Calculated properties

| compound | symmetry | case | functional | remark | isotropic ⁶⁹Ga hyperfine coupling a [MHz] | axial ⁶⁹Ga hyperfine coupling b (A∥ = a + 2b) [MHz] |
|---|---|---|---|---|---|---|
| wurtzite GaN | P63mc | interstitial Co, charge +1, spin 1, about C3v symmetry, nucleus: Ga with 4 N at 1.86 to 2.06 Å and 1 Co at 2.26 Å, 2.26 Å from the atom with the most spin, mean of 3 alike | DD-PBE0 on HSE06 geometries | the isotropic part lacks core polarization | -26.9 | 1.11 |
| beta-Ga2O3 | C2/m | N on O's site next to interstitial H, charge +1, spin 1/2, on the O site with 3 Ga at a mean 1.87 Å, about C1 symmetry, nucleus: Ga with 3 O at 1.83 to 1.87 Å and 1 N at 1.89 Å, 1.89 Å from the atom with the most spin | hybrid DFT (HSE06) | this charge is never the stable one; the isotropic part lacks core polarization | -120 | 2.81 |